## Al-site Ti at the [1-10] symmetric tilt Σ3 (111) grain boundary in CsCl-type IrAl, lowest-energy site, one solute atom per 0.62 nm²
r2SCAN results
shortest Ti-Ir distance from the solute: 2.76 angstrom
shortest Ti-Al distance from the solute: 3.13 angstrom
net Bader charge of the Ti solute: 1.63 e
site volume of the Ti solute from Voronoi tessellation: 17.4 Å^3